First-principles data

Si(001)-(2×1) surface terminated with hydrogen except at the reaction site, band of the Si-H stretch of SiH2 bonded to C and Ge (2 modes per cell) at the reacting site after the step SiH3CH3(g) → SiH2CH3* + H* (at the two atoms of one dimer (bare Ge and bare Ge)), cell area 2.4 nm² by r2SCAN+rVV10 (remark: not checked against measurements; this method's intensities are noisy on Si and Ge, and weak ones by twofold or more; the product may have lower forms) -> I_IR per cell (E ⊥ surface) 33 km/mol